Computed values

compound, system, functional, remark, "change in work function on coating (the step in the vacuum level, with no band bending) [eV]"
unmodified ZrO2(001) in the monoclinic phase, "ordered monolayer of the alcohol C18H38O (R-OH → RO* + H*, R = octadecyl, H* on a surface anion), 3.73 molecules per square nanometre, with 1 in the computational cell", optB88-vdW on rev-vdW-DF2 geometries, this kind of calculation missed its lab check; such changes were mostly too negative; the surface may rebuild to a lower form, -1.34